Simulation summary

orthorhombic SrCaPdGa (110) surface (Amm2, No. 38), 10.7 Å thick film / TM / E_vac − E_F: 3.1 eV
HfZrAg2 (P4mm), (110) surface, 9.7 Å film / r²SCAN / E_vac − E_F: 4.2 eV
TiPdP, (001) film, about 11 Å thick (on the ordered crystal's own axes), with Hf for the outermost Ti / HSE / E_vac − E_F: 3.7 eV
orthorhombic HfNb2P (010) surface (Cmcm, No. 63), 4.9 Å thick film / r²SCAN / E_vac − E_F: 3.7 eV
monoclinic Ca3Pd2As4 (110) surface (C2/m, No. 12), 8.1 Å thick film / optB88-vdW / E_vac − E_F: 3.9 eV
Pt4NiCu5, slab model of the (100) surface, film thickness ~13 Å, plane indexed on the ordered lattice, Ru replacing the outermost Cu atoms / GGA-PBEsol / E_vac − E_F: 4.9 eV
WRu3Si2 (P4/mmm), (101) surface, 11.0 Å film / GGA-PBEsol / E_vac − E_F: 4.4 eV
tetragonal Sr5O4 (100) surface (I4/m, No. 87), 8.2 Å thick film / DFT-LDA (remark: doubtful) / E_vac − E_F: 2.0 eV